{"compound": "WMo3Se6Te2", "space_group": "P-6m2", "method": "HSE06+D3(BJ)", "computed widest gap near the Fermi level [eV]": 0.972, "computed gap between filled and empty levels [eV]": 0.972}
{"compound": "Mn3Al4", "space_group": "I4/mmm", "system": "neutral Al vacancy (next to 8 Al and 6 Mn), 35-atom cell, Al-rich", "method": "PET-OMat-S (machine-learned potential)", "formation energy [eV]": 1.7}
{"compound": "ScInW2O8", "space_group": "P-3m1", "method": "vdW-DF-cx", "remark": "doubtful: it includes the strain energy of another functional's geometry", "formation energy [eV per atom]": -2.4}
{"compound": "Y2Rh3Si", "space_group": "P6_3/mmc", "system": "neutral vacant Rh site (VRh), 36-atom cell", "method": "DFT (r2SCAN)", "mean outward shift of the defect site's first shell of neighbours [Å]": 0.003, "largest shift of a host atom [Å]": 0.158}